baddeleyite-type hafnium oxide, P(O), O site in a shell of 4 Hf, mean radius 2.20 Å, charge states +5 and +4 with net moments of 0 μB and 1 μB respectively, the +5 state being metastable / r2SCAN meta-GGA (remark: it has rearranged away from the named sites; one charge is never the lowest (negative U); an unsure charge correction) / ΔQ (+5/+4) 6.81 amu^½ Å / largest atomic displacement between the +5 and +4 charge states 0.87 angstrom
sapphire (alumina), Cr(Al), spin magnetic moments of 1 and 2 μB in charge states +2 and +1, respectively / HISS / ΔQ (+2/+1) 1.43 amu^½ Å / largest atomic displacement between the +2 and +1 charge states 0.17 angstrom
silicon, Te(Si), spin magnetic moments of 1 and 0 μB in charge states +1 and 0, respectively / r2SCAN meta-GGA / ΔQ (+1/0) 0.28 amu^½ Å / largest atomic displacement between the +1 and 0 charge states 0.02 angstrom
β-silicon nitride, Mn(Si), spin magnetic moments of 4 and 5 μB in charge states -1 and -2, respectively / r2SCAN meta-GGA / ΔQ (-1/-2) 0.97 amu^½ Å / largest atomic displacement between the -1 and -2 charge states 0.10 angstrom
low quartz (silica), P(O), spin magnetic moments of 0 and 1 μB in charge states +5 and +4, respectively / HSE06 hybrid DFT (remark: it has rearranged away from the named sites; an unsure charge correction) / ΔQ (+5/+4) 5.71 amu^½ Å / largest atomic displacement between the +5 and +4 charge states 0.63 angstrom
interstitial H near the interface of SiO₂ on Si₀.₇₅Ge₀.₂₅(001) strained to Si, d = 1.9 Å from interface 2 into a-SiO₂, bonding: 1 O (q = +1), 1 Si (q = -1) / HSE06 hybrid DFT (remark: one site in one model; a lower state of another sort isn't counted; its depth differs with its charge; this method missed its lab check; includes rebonding) / ΔQ (+1/-1) 6.7 amu^½ Å
β-Ga2O3 in C2/m, N on O's site, on the O site with 4 Ga neighbours at a mean 2.01 Å, net spin 1 μB at charge 0 and 0 μB at charge -1, in a metastable form at charge 0 / HISS / ΔQ (0/-1) 3.36 amu^½ Å / largest atomic displacement between the 0 and -1 charge states 0.26 angstrom
4H-SiC in P63mc, Cu on Si's site, on the hexagonal site of Si, net spin 3 μB at charge 0 and 2 μB at charge -1 / HISS / ΔQ (0/-1) 0.82 amu^½ Å / largest atomic displacement between the 0 and -1 charge states 0.06 angstrom
gallium nitride, Oᵢ, spin magnetic moments of 1 and 0 μB in charge states +1 and 0, respectively / r2SCAN meta-GGA (remark: the same atoms are lower as another defect) / ΔQ (+1/0) 3.59 amu^½ Å / largest atomic displacement between the +1 and 0 charge states 0.43 angstrom
monoclinic ZrO2 in P21/c, interstitial H, net spin 1 μB at charge 0 and 0 μB at charge -1, in a metastable form at charge -1 / DD-r2SCAN (remark: one charge is never the lowest (negative U)) / ΔQ (0/-1) 1.59 amu^½ Å / largest atomic displacement between the 0 and -1 charge states 0.13 angstrom
interstitial H near the interface of amorphous HfO2 on amorphous In3GaZn2O8, 3.0 Å into the amorphous In3GaZn2O8 from interface 1, bonded to 1 O at charge +1, bonded to 1 Ga + 1 In at charge -1 / HSE06 hybrid DFT (remark: one site in one model; one charge is only metastable; this method missed its lab check; includes rebonding) / ΔQ (+1/-1) 14.6 amu^½ Å
carbon interstitial (C_i) in the vicinity of the SiO₂–4H-SiC(112̄0) interface, 4.7 Å deep in a-SiO₂ from interface 1, coordination 2 O + 1 Si (q = +2), 1 O + 2 Si (q = -2) / HSE06 hybrid DFT (remark: one site in one model; includes a wider rearrangement of the stack; not converged with the cell's size; this method missed its lab check; includes rebonding) / ΔQ (+2/0) 20.7 amu^½ Å
zinc blende Si₀.₅Ge₀.₅, nearest-neighbor Sb(Si)–V(Ge) pair, ordered alloy, total magnetic moment 0 μB for q = -1 and 1 μB for q = -2 / HISS (remark: it has rearranged away from the named sites; the same atoms are lower as another defect) / ΔQ (-1/-2) 9.54 amu^½ Å / largest atomic displacement between the -1 and -2 charge states 0.67 angstrom
monoclinic IGZO in P2/m, Oᵢ, cation-ordered structure, total magnetic moment 0 μB for q = +2 and 1 μB for q = +1 / DD-r2SCAN / ΔQ (+2/+1) 9.40 amu^½ Å / largest atomic displacement between the +2 and +1 charge states 0.96 angstrom